Computed values

With r2SCAN, we obtain for Zr-site La complexed with Zr-site Nb (LaZr–NbZr) in monoclinic zirconium(IV) oxide (net charge 0 e) (remark: such values missed their lab check, which had only other elements) an initial-state Zr 3d BE shift vs. pristine bulk (one atom, 2.8 Å from defect center) of 0.07 eV. With RPBE + transition-state theory with r²SCAN vibrations, we obtain for the surface vacancy V_Si on Si/W-terminated WSi$_2$(110) (C11b phase) (bulk-terminated surface) (remark: the same calculation in r2SCAN missed its lab check on pure metals' adatoms; this ideal face wouldn't be stable in equilibrium) a log10 of the in-plane defect diffusivity perpendicular to [$\bar{1}$10] in cm²/s at 300 °C of -7.1. With DD-RSH-CAM, we obtain for interstitial Zn in GaAlSb2 [P-4m2] (an ordered alloy) (remark: a lower state may be missing; spin-orbit coupling matters here, and is left out; this method missed its lab check) a (1+/0) CTL above the VBM of 0.98 eV and a (1+/0) CTL below the CBM of 0.18 eV. Calculations on a Ga atom (bonded to 4 O; 3.64 Å from the defect) at interstitial H (charge -1; as H on metal; nearest metals Ga at 1.7 Å, In at 1.8 Å, Ga at 2.7 Å, In at 3.1 Å and Ga at 3.3 Å) in amorphous indium-gallium oxide (1:1 In:Ga) with r2SCAN (remark: not checked against measurements; a learned potential made the glass; usually not the lowest form at this charge; includes a lasting rearrangement of the glass; without the cell's charged background, about 0.2 eV higher per unit of positive charge; with the core hole its sign may differ) yield a ΔE$_B$(Ga 1s, initial state) with respect to the pristine-film Ga average of 0.24 eV and a change in the atom's initial-state Ga 1s binding energy on introducing the defect of 0.14 eV. With rev-vdW-DF2, we obtain for an ordered monolayer of the silanetriol C12H28O3Si (O-H* + R-Si(OH)3 → O-Si(OH)2R* + H2O, R = dodecyl) on hydroxyl-terminated monoclinic HfO$_2$($\bar{1}$11) (2.3 terminal + 2.3 bridging OH per nm²) (remark: not checked against measurements; the silanes aren't cross-linked; a small difference, which magnifies errors; at one density or more, protons moved, so the layer isn't quite the equation's product; at one density or more, includes a rearrangement of the surface) an energy change per molecule added on taking the packing density from 2.29 to 4.58 per nm² (negative if energy is released) of -1.3 eV. With harmonic transition-state theory on optB88-vdW//rev-vdW-DF2, we obtain for cleavage of Al(C$_2$H$_5$)I$_2$* into Al(C$_2$H$_5$)I* + I* on a D0₂₃ ZrAl$_3$(110) slab terminated by Al (remark: the same calculation in rev-vdW-DF2 missed its lab check on barriers) a log10(k$_1$/s⁻¹), forward step, T = 200 °C of 11.7, a log10(k$_1$/s⁻¹), forward step, T = 300 °C of 11.9, a log10(k$_1$/s⁻¹), forward step, T = 400 °C of 12.0, a log10 k$_b$ (s⁻¹ per site, unit coverages) at 300 °C of 9.6 and a log10 γ at 300 °C, γ = reaction probability per gas-surface collision of 0.0. Calculations on B1-phase AlN with In occupying 4.17% and Y occupying 4.17% of cation sites (fully relaxed Al$_{44}$In$_2$Y$_2$N$_{48}$ supercell, one special quasi-random structure) with HSE06 on r²SCAN+rVV10 geometries (remark: this method missed its lab check) yield a theoretical band-gap energy (counting any defect levels) of 5.03 eV. With HSE06 on r²SCAN geometries, we obtain for an H atom (of a hydroxyl; nearest O at 1.012 and 1.61 Å; its O has Ga at 1.90 Å (which has 4 O), Zn at 2.08 Å (4 O), Zn at 2.26 Å (5 O)) at interstitial H (charge +1; as a hydroxyl; nearest metals Ga at 2.4 Å, Zn at 2.4 Å, Zn at 2.5 Å, Ga at 2.6 Å and Zn at 2.7 Å) in amorphous gallium-zinc oxide (1:5 Ga:Zn) (remark: such values missed their lab check, which had only other elements; a learned potential made the glass) a ²H NMR quadrupolar coupling parameter C_Q of 0.165 MHz and a quadrupolar asymmetry of 0.07. Calculations on the reaction N-H* + Co(iPr-amd)2 → N-Co(iPr-amd)* + HiPr-amd (first ligand exchange; iPr-amd = N,N'-diisopropylacetamidinato) on β-Si$_3$N$_4$(0001) substrate with reactive-site densities of 6.0 NH$_2$/nm² and 6.0 NH/nm² (1.50 nm² slab cell) with RPBE//r²SCAN+rVV10 (remark: r2SCAN+rVV10 missed its lab check on barriers; a higher saddle may lie on the way; a structure isn't fully relaxed) yield a TS energy vs. separated reactants of 2.69 eV. Calculations on the reaction Rh(hfac)(CO)* → Rh(hfac)* + CO* on Rh(100) (hfac: hexafluoroacetylacetonate) with harmonic transition-state theory on RPBE//rev-vdW-DF2 yield a log10(k$_1$/s⁻¹), forward step, T = 200 °C of 7.9, a log10(k$_1$/s⁻¹), forward step, T = 300 °C of 8.8 and a log10(k$_1$/s⁻¹), forward step, T = 400 °C of 9.4. With r²SCAN on HSE06 geometries, we obtain for antisite Ga on the As sublattice complexed with As-site S (GaAs–SAs) in gallium monoarsenide (0 charge state, S = 1/2, symmetry close to C1) (remark: sensitive to the k-mesh) a total spin-up minus spin-down population of the As atoms of 0.41 electrons, a total spin-up minus spin-down population of the Ga atoms of 0.59 electrons and a total spin-up minus spin-down population of the S atoms of 0.00 electrons. Calculations on Zr-site Na (NaZr) in zirconium(IV) silicate [I4$_1$/amd] with HSE06 yield a closest sodium–oxygen distance, charge state +1 of 2.14 Å, a distance of the Na atom from the lattice site, charge +1 of 0.20 Å, a closest sodium–oxygen distance, charge state -1 of 2.15 Å, a distance of the Na atom from the lattice site, charge -1 of 0.22 Å, a closest sodium–oxygen distance, charge state -3 of 2.24 Å and a distance of the Na atom from the lattice site, charge -3 of 0.00 Å.